According to LAK on r2SCAN geometries, an O atom (bonded to 3 In; 3.67 Å from the defect) at an O vacancy (charge +2; the missing O was bonded to 2 In and 1 Ga; nearest metals Ga at 2.4 Å, In at 2.5 Å, In at 2.5 Å, Ga at 3.0 Å and Zn at 3.1 Å) in amorphous InGaZnO4 (remark: such values missed their lab check; a learned potential made the glass) has an electric quadrupole coupling constant C_Q of the O-17 nucleus of 3.92 MHz.